NaCl-type MgO with 2 Be substituted for Mg per 16 formula units (epitaxial (001) film, in-plane biaxial strain of +1%, single quasirandom supercell with P1 symmetry, a ≤ b in pseudocubic notation) was studied in r2SCAN+rVV10 (remark: this method missed its lab check; r2SCAN+rVV10 missed a lab check of how strain shifts anatase's soft mode), where its relative contribution of the soft mode to the lattice dielectric constant along a equals 0.19.
perovskite SrTiO3 with 1 Zn for Ti and 2 La for Sr in 8 formula units (lowest arrangement found, stress-free, space group P1, pseudocubic axes a ≤ b ≤ c) was studied in r2SCAN+rVV10 (remark: this method missed its lab check; the cell is polar, so this may be a frozen ferroelectric's response; omits the quantum motion that keeps real SrTiO3 non-polar), where its relative contribution of the soft mode to the lattice dielectric constant along a equals 0.10.